Formula, Case, Theory, Remark, Result
"bare Si(100), with buckled dimers (p(2×2))", "one impact of a neutral 50 eV Ar atom, incident at 30° from the normal, on a line that passes 0.40 Å from Si 0.7 Å below the top and 1.33 Å from Si 1.4 Å below the top, slab at 0 K", r2SCAN molecular dynamics, "not checked against measurements; the slab is thin for this impact; one trajectory, not a mean", E_kin(reflected Ar) 6.80 eV; fraction of incident energy retained by the reflected Ar 13.6 %; exit angle of the scattered Ar from the surface normal 53 degrees; scattering angle θ of reflected argon (from the direction of incidence) 109 degrees
graphite(0001), "one impact of a neutral 14 eV Ar atom, incident at 60° from the normal, on a line that passes 1.38 Å from C at the top and 1.31 Å from C at the top, slab at 0 K", RPBE molecular dynamics, "not checked against measurements; the slab relaxed to another structure in this functional; one trajectory, not a mean", E_kin(reflected Ar) 9.62 eV; fraction of incident energy retained by the reflected Ar 68.7 %
single layer of MoS2, "one impact of a neutral 15 eV Ar atom, incident along the normal, on a line that passes 1.44 Å from S at the top and 1.89 Å from S at the top, slab at 0 K", r2SCAN molecular dynamics, "not checked against measurements; one trajectory, not a mean", E_kin(reflected Ar) 5.76 eV; fraction of incident energy retained by the reflected Ar 38.4 %; exit angle of the scattered Ar from the surface normal 4 degrees; scattering angle θ of reflected argon (from the direction of incidence) 176 degrees
Cl:Si0.5Ge0.5(100)-2×1 with one terminal Cl on each of the two atoms of every dimer, "one impact of a neutral 25 eV Ar atom, incident along the normal, on a line that passes 0.53 Å from Cl 2.0 Å above the top and 1.22 Å from Ge at the top, slab at 0 K", r2SCAN molecular dynamics, "not checked against measurements; one trajectory, not a mean", E_kin(reflected Ar) 3.65 eV; fraction of incident energy retained by the reflected Ar 14.6 %; exit angle of the scattered Ar from the surface normal 48 degrees; scattering angle θ of reflected argon (from the direction of incidence) 132 degrees
uncovered (-111) face of HfO2 in the monoclinic phase, "one impact of a neutral 25 eV Ar atom, incident along the normal, on a line that passes 0.80 Å from O 1.2 Å below the top and 1.59 Å from Hf 1.2 Å below the top, slab at 0 K", r2SCAN molecular dynamics, "not checked against measurements; one trajectory, not a mean", E_kin(reflected Ar) 3.43 eV; fraction of incident energy retained by the reflected Ar 13.7 %; exit angle of the scattered Ar from the surface normal 23 degrees; scattering angle θ of reflected argon (from the direction of incidence) 157 degrees
bare (110) face of W, "one impact of a neutral 15 eV Ar atom, incident along the normal, on a line that passes 0.87 Å from W at the top and 0.84 Å from W 2.1 Å below the top, slab at 0 K", r2SCAN molecular dynamics, "not checked against measurements; one trajectory, not a mean", E_kin(reflected Ar) 9.32 eV; fraction of incident energy retained by the reflected Ar 62.2 %; exit angle of the scattered Ar from the surface normal 44 degrees; scattering angle θ of reflected argon (from the direction of incidence) 136 degrees